{"formula": "AgCmSe2", "sg": "No. 113", "xc": "r2SCAN+rVV10", "largest local spin moment inside an integration sphere [μ_B]": 6.72, "stabilization energy of the best altermagnetic state over the best competing magnetic state [meV per magnetic atom]": -5.3}
{"formula": "Co2Ta9S6 (cobalt tantalum sulfide)", "sg": "No. 189", "xc": "r2SCAN", "largest local spin moment inside an integration sphere [μ_B]": 0.74, "avg. spin splitting (VBM − 1 eV to VBM) [eV]": 0.009, "average spin splitting in the lowest 1 eV of unoccupied states [eV]": 0.010, "largest transport spin polarization [%]": 0.0, "stabilization energy of the best altermagnetic state over the best competing magnetic state [meV per magnetic atom]": 1.0}
{"formula": "NpCl5 (neptunium chloride)", "sg": "No. 87", "xc": "r2SCAN+rVV10", "largest local spin moment inside an integration sphere [μ_B]": 2.14}
{"formula": "Na2NiAlF7 weberite", "experiment": "Na2NiAlF7 (phase not stated): ordered moment = 1.1 μB (for Ni, 4.2 K, neutron diffraction)", "xc": "r2SCAN+U", "largest local spin moment inside an integration sphere [μ_B]": 1.75, "avg. spin splitting (VBM − 1 eV to VBM) [eV]": 0.008, "average spin splitting in the lowest 1 eV of unoccupied states [eV]": 0.010, "stabilization energy of the best altermagnetic state over the best competing magnetic state [meV per magnetic atom]": 0.4}
{"formula": "RbTl2UTe4 (rubidium thallium uranium telluride)", "sg": "No. 10", "xc": "r2SCAN+rVV10", "largest local spin moment inside an integration sphere [μ_B]": 2.12}
{"formula": "FeB2 (iron boride)", "sg": "No. 194", "xc": "r2SCAN", "largest local spin moment inside an integration sphere [μ_B]": 0.90}
{"formula": "CsCoScTe3 (cesium cobalt scandium telluride)", "sg": "No. 63", "xc": "r2SCAN+rVV10", "largest local spin moment inside an integration sphere [μ_B]": 2.20}
{"formula": "Sr3FeN3 (strontium iron nitride)", "sg": "No. 63", "xc": "r2SCAN", "largest local spin moment inside an integration sphere [μ_B]": 2.18}
{"formula": "In3Zr3TiSe8 (indium zirconium titanium selenide)", "sg": "No. 166", "xc": "r2SCAN+rVV10", "largest local spin moment inside an integration sphere [μ_B]": 0.91}
{"formula": "Ba4IrO6 (barium iridium oxide)", "sg": "No. 167", "xc": "r2SCAN", "largest local spin moment inside an integration sphere [μ_B]": 0.46, "stabilization energy of the best altermagnetic state over the best competing magnetic state [meV per magnetic atom]": -3.5}
{"formula": "SrAgZnF6 (strontium silver zinc fluoride)", "sg": "No. 15", "xc": "r2SCAN", "largest local spin moment inside an integration sphere [μ_B]": 0.59}
{"formula": "La2MnC2 (lanthanum manganese carbide)", "sg": "No. 12", "xc": "r2SCAN", "largest local spin moment inside an integration sphere [μ_B]": 1.22}
{"formula": "intermetallic Mg2ZrAg", "sg": "No. 123", "xc": "r2SCAN", "largest local spin moment inside an integration sphere [μ_B]": 0.48}
{"formula": "CsNiHfS3 (cesium nickel hafnium sulfide)", "sg": "No. 2", "xc": "r2SCAN", "largest local spin moment inside an integration sphere [μ_B]": 0.82}
{"formula": "Ag2CuAuF6 (silver copper gold fluoride)", "sg": "No. 2", "xc": "r2SCAN", "largest local spin moment inside an integration sphere [μ_B]": 0.72}
{"formula": "Ba4Mo3O10 (barium molybdenum oxide)", "sg": "No. 12", "xc": "r2SCAN+U", "largest local spin moment inside an integration sphere [μ_B]": 1.16}
{"formula": "MgMnF5 (magnesium manganese fluoride)", "sg": "No. 14", "xc": "r2SCAN+U", "largest local spin moment inside an integration sphere [μ_B]": 3.23, "avg. spin splitting (VBM − 1 eV to VBM) [eV]": 0.013, "average spin splitting in the lowest 1 eV of unoccupied states [eV]": 0.004, "stabilization energy of the best altermagnetic state over the best competing magnetic state [meV per magnetic atom]": -0.1}
{"formula": "Mn2PtS6 (manganese platinum sulfide)", "sg": "No. 12", "xc": "r2SCAN+rVV10", "largest local spin moment inside an integration sphere [μ_B]": 3.02}
{"formula": "ZnFeTi(PO4)3", "sg": "No. 161", "xc": "r2SCAN+U", "largest local spin moment inside an integration sphere [μ_B]": 4.00, "avg. spin splitting (VBM − 1 eV to VBM) [eV]": 0.009, "average spin splitting in the lowest 1 eV of unoccupied states [eV]": 0.004, "stabilization energy of the best altermagnetic state over the best competing magnetic state [meV per magnetic atom]": 5.7}
{"formula": "PuIr3B2 (plutonium iridium boride)", "sg": "No. 191", "xc": "r2SCAN", "largest local spin moment inside an integration sphere [μ_B]": 4.93}
{"formula": "K3AgCu2Br8 (potassium silver copper bromide)", "sg": "No. 164", "xc": "r2SCAN+U+rVV10", "largest local spin moment inside an integration sphere [μ_B]": 0.14}
{"formula": "V2Ni3Pd4", "sg": "C2/m", "xc": "r2SCAN", "largest local spin moment inside an integration sphere [μ_B]": 0.92}
{"formula": "BaSr2CoF8 (barium strontium cobalt fluoride)", "sg": "No. 10", "xc": "r2SCAN+U", "largest local spin moment inside an integration sphere [μ_B]": 2.66}
{"formula": "intermetallic Sc2Co3Al", "sg": "No. 166", "xc": "r2SCAN", "largest local spin moment inside an integration sphere [μ_B]": 1.58}